Simulation summary

At the PBE0 level, rhombohedral cesium hexafluoroarsenate (CsAsF<sub>6</sub>) (R-3, no. 148) shows a calculated band gap of 8.22 eV.
At the HSE06@PBE level, Li3PS4 (I-42m) (-1% uniaxial strain along [110]) shows a calculated band gap of 4.01 eV.
At the PBEsol+SOC level, CsCl-type IrLu shows a calculated band gap of 0.00 eV.
At the HSE06 hybrid DFT level, tetragonal ordered Sn<sub>0.25</sub>Si<sub>0.75</sub> (P-4m2, no. 115) (biaxial ε<sub>∥</sub> = +1%, (110) plane) shows a calculated band gap of 0.70 eV.
At the GFN1-xTB (tight binding) level, trigonal MoWS<sub>3</sub>Se (P3m1, no. 156) (biaxial ε<sub>∥</sub> = -0.8%, (0001) plane) (remark: doubtful: it relaxed to a cell whose proportions differ from the given one's by over 8%) shows a calculated band gap of 0.86 eV.
At the DFT (PBE) level, trigonal Al<sub>2</sub>ScLaO<sub>6</sub> (P-3m1, no. 164) shows a calculated band gap of 3.51 eV.
According to PBE0@PBE, monoclinic LuYSi<sub>2</sub>O<sub>7</sub> (C2, no. 5) (under biaxial strain of -2.25% in the (001) plane, other dimensions fixed) has a calculated band gap of 7.73 eV.
According to HSE06@PBE, tetragonal barium tetrafluorostannate (+3% [110] uniaxial strain, lateral dimensions fixed) has a calculated band gap of 4.37 eV.
At the revPBE level, HfWTe8 (P422) shows a calculated band gap of 0.00 eV.
At the rev-vdW-DF2 level, monoclinic ordered GeS<sub>0.125</sub>Se<sub>0.875</sub> (Cm, no. 8) shows a calculated band gap of 0.74 eV.
At the DFT (PBEsol) level, a nanosheet of FePTe<sub>3</sub> (uniaxial strain ε<sub>yy</sub> = +4%, y in-plane and ⊥ shortest lattice vector) (remark: doubtful: the gap is so narrow that the bands may be crossed or inverted) shows a calculated band gap of 0.04 eV.
At the r²SCAN+rVV10 level, orthorhombic Si<sub>5</sub>CGe<sub>4</sub> (Imm2, no. 44) (under biaxial strain of +1.5% in the (001) plane, other dimensions fixed) shows a calculated band gap of 0.00 eV.